1. orthorhombic HgCd₂STe₂ (space group Imm2): DFT-LDA (remark: doubtful: the gap is so narrow that the bands may be crossed or inverted) calculated energy gap 0.05 eV
2. Ag2B2Te3Se (space group C2): DFT-LDA average volume per atom 21.8 Å³ per atom
3. monoclinic ZrS₃ (space group P2₁/m), +0.75% uniaxial deformation along [100]: HSE06+D3(BJ) calculated direct band gap 2.012 eV, energy relative to the unstrained structure 0.360 meV/atom, uniaxial normal stress (compression negative) 0.873 GPa; vs lab value: unstrained ZrS3 (ZrSe3 type, P21/m): smallest direct gap = 2.57 eV (single crystal, E perpendicular to b, optical absorption)
4. cubic HfPb₆O₈ (space group Fm3̄m): HSE ΔH_f -1.34 eV atom⁻¹
5. triclinic As₄S₃O (space group P1): r2SCAN+D3(BJ) calculated energy gap 0.56 eV
6. triclinic WSCl₄ (space group P1̄), external pressure of 1 GPa: rVV10 lowest zone-centre optic mode frequency (negative when imaginary) 51.19 1/cm
7. Li2SnI6 (space group R-3): DFT-LDA electron effective mass 0.90 m_e
8. TiAuAl (space group F-43m): OFR2 calculated direct band gap 0.936 eV
9. AlBN2 (space group R3m), +3% biaxial strain in the (0001) plane: SOGGA11 average volume per atom 8.5 Å³ per atom
10. Cd7S2Se3Te2 (space group R3m): HSE ΔH_f -0.70 eV atom⁻¹
11. WC-type ZrS (space group P-6m2), +1% biaxial strain in the (10-10) plane: r²SCAN lowest zone-centre optic mode frequency (negative when imaginary) 293.4 1/cm
12. tetragonal ordered YTe₀.₅Se₀.₅ (space group P4mm): WC electronic density of states near the Fermi level (within about 0.2 eV) 0.481 states/eV per atom, mean magnitude of the group velocity on the Fermi surface 5.572 10⁵ m/s